DFT results

[HSE06] In2SbAs (space group P4/mmm, #123), (3+3) SL: density of states within about 0.4 eV of the Fermi energy = 0.436 states/eV per atom
[vdW-DF3-opt1] TaTi (space group P-6m2, #187), (1+1) SL: density of states within about 0.4 eV of the Fermi energy = 1.418 states/eV per atom
[r²SCAN+rVV10] MnNiSeS (space group Pmm2, #25), (3+3) SL (remark: doubtful: differences from other cells or methods may come from unequal k-meshes, smearings or other settings): density of states within about 0.4 eV of the Fermi energy = 0.646 states/eV per atom
[r2SCAN] Mn2CoRhZn4 (space group P4/mmm, #123), (2+2) SL: density of states within about 0.4 eV of the Fermi energy = 0.414 states/eV per atom, spin polarization P close to the Fermi level = -39.10 %, maximum local spin moment = 4.014 Bohr magnetons, μ_orb of the most magnetic element = 0.003 Bohr magnetons
[r2SCAN] TaNb2Mo3 (space group Cmmm, #65): density of states within about 0.4 eV of the Fermi energy = 0.696 states/eV per atom
[BEEF-vdW] Zr2Ta2Pt4SiGe3 (space group P1, #1), (2+2) SL: density of states within about 0.4 eV of the Fermi energy = 0.492 states/eV per atom
[v2-sregTM] YGe2 (space group C2/m, #12): density of states within about 0.4 eV of the Fermi energy = 0.435 states/eV per atom
[r2SCAN] Ti2Si (space group P4/nmm, #129): density of states within about 0.4 eV of the Fermi energy = 0.842 states/eV per atom, shear modulus (VRH average) = 50.15 GPa, E_VRH = 134.1 GPa, elastic stiffness coefficient c11 = 154.7 GPa, elastic stiffness coefficient c12 = 135.0 GPa, elastic stiffness coefficient c13 = 91.46 GPa
[PBEsol] Hf2CuPd (space group P21/m), 4 + 4 superlattice: density of states within about 0.4 eV of the Fermi energy = 0.618 states/eV per atom
[AM05] Fe4Pt6CoNi (space group P4/mmm), 1 + 1 superlattice: density of states within about 0.4 eV of the Fermi energy = 1.061 states/eV per atom, spin polarization P close to the Fermi level = -40.69 %, maximum local spin moment = 2.901 Bohr magnetons
[r2SCAN] RhCu3 (space group I4/mmm): density of states within about 0.4 eV of the Fermi energy = 0.747 states/eV per atom
[optB88-vdW] TiAlRu (space group Pmmm, #47), (1+1) SL: density of states within about 0.4 eV of the Fermi energy = 0.755 states/eV per atom
[HSE06+D3(BJ)] Zr2Sn2S4Se3Te (space group P3m1, #156), (2+2) SL: density of states within about 0.4 eV of the Fermi energy = 0.139 states/eV per atom
[PBEsol] Sc2Ir4SnGe (space group P4/mmm, #123), (1+1) SL: density of states within about 0.4 eV of the Fermi energy = 0.255 states/eV per atom, shear modulus (VRH average) = 94.44 GPa, E_VRH = 246.5 GPa, Poisson's ratio (Voigt–Reuss–Hill average) = 0.305, polycrystalline longitudinal sound velocity = 4.909 km s⁻¹, isotropic aggregate V_S = 2.599 km s⁻¹
[PBEsol] Rh5Pb (space group Cmmm): density of states within about 0.4 eV of the Fermi energy = 1.289 states/eV per atom
[WC] NbVC2 (space group P4/mmm, #123), (1+1) SL: density of states within about 0.4 eV of the Fermi energy = 0.524 states/eV per atom
[PBEsol] Ga3AsSb2 (space group F222): density of states within about 0.4 eV of the Fermi energy = 0.386 states/eV per atom
[PBEsol] AgHfZrPd (space group P4mm, #99): density of states within about 0.4 eV of the Fermi energy = 0.526 states/eV per atom
[AM05] CoPdSi2 (space group Pmn21), 2 + 2 superlattice: density of states within about 0.4 eV of the Fermi energy = 0.344 states/eV per atom
[SOGGA] Heusler MnCo2Sn: density of states within about 0.4 eV of the Fermi energy = 0.437 states/eV per atom, spin polarization P close to the Fermi level = 48.99 %, maximum local spin moment = 3.120 Bohr magnetons [experimental value: ordered moment = 3.6 μB (L2_1, for Mn)]
[rev-vdW-DF2] PbSeS (space group P4/mbm, #127), (1+1) SL: density of states within about 0.4 eV of the Fermi energy = 0.078 states/eV per atom
[r²SCAN-L] body-centered cubic Pd: density of states within about 0.4 eV of the Fermi energy = 1.301 states/eV per atom
[LDA] Ba2MgCu3Sb2P2 (space group Pm), 2 + 2 superlattice: density of states within about 0.4 eV of the Fermi energy = 0.233 states/eV per atom
[LDA] TaMoRh2 (space group P4/mmm, #123), (1+1) SL: density of states within about 0.4 eV of the Fermi energy = 0.728 states/eV per atom